Computed values

At the Boltzmann equation in r2SCAN level, Mg2InSbO6 (R3) shows a wave-like tunneling fraction of the lattice thermal conductivity at 300 K from the Boltzmann transport equation with r2SCAN of 2.12 %, a lattice thermal conductivity anisotropy κ_max/κ_min at 300 K (r2SCAN) of 1.1, a smallest principal value of the lattice thermal conductivity tensor at 300 K calculated with the r²SCAN functional of 11.2 W m-1 K-1, a mean phonon Γ/ω (r2SCAN, 300 K) of 1.2 % and a r2SCAN BTE lattice thermal conductivity at 300 K, averaged over x, y and z of 11.57 W m-1 K-1.
According to r2SCAN+U, a (1 0 1)-oriented double perovskite Sr2NiWO6 surface (I4/m) has a surface energy γ of 1.21 J/m².
According to r2SCAN+rVV10, AgSn2Te3 (Immm) has a net magnetic moment μ of 0.00 μ_B/atom.
At the Boltzmann equation in r2SCAN+rVV10 level, rhombohedral IrTe6I3 (R-3c) (remark: relaxed again to a volume 9% larger than its try's) shows a wave-like tunneling fraction of the lattice thermal conductivity at 300 K from the Boltzmann transport equation with r2SCAN of 10.00 %, a κph anisotropy ratio (max/min, 300 K, r2SCAN-BTE) of 4.10, a lowest principal lattice thermal conductivity at 300 K from the phonon Boltzmann equation with r2SCAN force constants of 0.48 W m-1 K-1, a r2SCAN BTE mode-averaged phonon linewidth normalized by frequency at 300 K of 1.60 % and a r2SCAN BTE lattice thermal conductivity at 300 K, averaged over x, y and z of 0.97 W m-1 K-1.